{"formula": "trigonal zinc silicon nitride", "sg": "P3m1, #156", "case": "(11-20) surface, d_slab = 4.6 Å", "xc": "HSE06@PBE", "ionization energy [eV]": 6.58}
{"formula": "trigonal Sn3SeTe2", "sg": "P-3m1, #164", "case": "(10-10) surface, d_slab = 11.3 Å", "xc": "PBEsol", "ionization energy [eV]": 4.34}
{"formula": "tetradymite-type Bi2Te2Se", "case": "sheet, 1-layer-thick film", "xc": "HSEsol", "ionization energy [eV]": 5.89}
{"formula": "cubic cesium iodide", "sg": "Fm-3m, #225", "case": "(001) surface, d_slab = 11.7 Å", "xc": "LDA", "ionization energy [eV]": 5.63, "experiment": "CsI (Pm-3m): ionisation energy = 6.4 eV (photoemission threshold)"}
{"formula": "orthorhombic niobium(V) oxide", "sg": "Pmmn, #59", "case": "(010) surface, d_slab = 12.9 Å", "xc": "HSE06@PBE", "ionization energy [eV]": 6.96, "experiment": "Nb2O5 (phase not stated): ionisation energy = 7.79 eV"}
{"formula": "tetragonal gallium tantalate", "sg": "I4_1/amd, #141", "case": "(110) surface, d_slab = 6.8 Å", "xc": "r2SCAN+D3(BJ)+SOC", "ionization energy [eV]": 7.91}
{"formula": "Bi2Te3", "sg": "R-3m", "case": "sheet, 1 layer", "xc": "vdW-DF-C09", "ionization energy [eV]": 5.37, "experiment": "Bi2Te3 (R-3m): ionisation energy = 5.3 eV (photoemission threshold)"}
{"formula": "phenacite-type germanium nitride", "case": "(0001) surface, d_slab = 7.7 Å", "xc": "HSE06", "ionization energy [eV]": 6.77}
{"formula": "sphalerite zinc selenide", "case": "(110) surface, d_slab = 11.8 Å", "xc": "r2SCAN", "ionization energy [eV]": 5.88, "experiment": "ionisation energy = 6.82 eV ((110) face, photothreshold)"}
{"formula": "SnO", "case": "sheet", "xc": "PBEsol", "ionization energy [eV]": 5.51}
{"formula": "h-tungsten(VI) oxide", "sg": "P6/mmm, #191", "case": "(11-20) surface, d_slab = 8.6 Å", "xc": "BLYP", "ionization energy [eV]": 6.61}
{"formula": "PtSTe", "sg": "P3m1", "case": "(11-20) surface, 3.8 Å film", "xc": "PBE", "ionization energy [eV]": 4.71}
{"formula": "monoclinic Na2AgIn3S6", "sg": "C2/m, #12", "case": "(010) surface, d_slab = 17.0 Å", "xc": "HSE06@PBE", "ionization energy [eV]": 5.59}
{"formula": "rhombohedral Sb2SeTe2", "sg": "R-3m, #166", "case": "sheet, 1-layer-thick film", "xc": "PBE+D4", "remark": "doubtful", "ionization energy [eV]": 4.10}
{"formula": "SnSi2", "sg": "Imma", "case": "(110) surface, 3.9 Å film, hydrogen-capped", "xc": "PBE", "ionization energy [eV]": 5.75}
{"formula": "rhombohedral In4AlN2Sb3", "sg": "R3m, #160", "case": "(11-20) surface, d_slab = 4.1 Å", "xc": "PBE", "ionization energy [eV]": 4.97}